Simulation summary

| Compound | Space group | Theory | Result |
|---|---|---|---|
| MgMnPdAu | F-43m | r2SCAN | plasma frequency 5.50 eV; rms band velocity at the Fermi level 7.94 ×10⁵ m/s; ρλ 13.8 ×10⁻¹⁶ Ω m² |
| La$_{2}$InBi$_{4}$ | P$\bar{4}$m2, No. 115 | r2SCAN+rVV10 | plasma frequency 4.09 eV; rms band velocity at the Fermi level 8.79 ×10⁵ m/s; ρλ 29.1 ×10⁻¹⁶ Ω m²; ħω_p,min 1.27 eV; ħω_p (max) 4.93 eV; product of bulk resistivity and mean free path (ρ$_{0λ}$) along the optimal axis 20.8 ×10⁻¹⁶ Ω m² |
| Cs$_{5}$IrO$_{6}$ | C2/m, No. 12 | r2SCAN | plasma frequency 0.77 eV; rms band velocity at the Fermi level 1.02 ×10⁵ m/s; ρλ 97.6 ×10⁻¹⁶ Ω m²; ħω_p,min 0.37 eV; ħω_p (max) 1.14 eV; product of bulk resistivity and mean free path (ρ$_{0λ}$) along the optimal axis 50.6 ×10⁻¹⁶ Ω m² |
| Sm$_{2}$Cr$_{2}$C$_{3}$ | C2/m, No. 12 | r2SCAN | plasma frequency 1.96 eV; rms band velocity at the Fermi level 2.08 ×10⁵ m/s; ρλ 28.7 ×10⁻¹⁶ Ω m²; ħω_p,min 1.35 eV; ħω_p (max) 2.63 eV; product of bulk resistivity and mean free path (ρ$_{0λ}$) along the optimal axis 17.6 ×10⁻¹⁶ Ω m² |